PET-OMat-S (machine-learned potential) predicts that the neutral V(Fe) defect in tetragonal Eu1 Fe2 P2 (I4/mmm) (25-atom cell, chemical potentials of the pure elements) has a formation energy of 1.5 eV.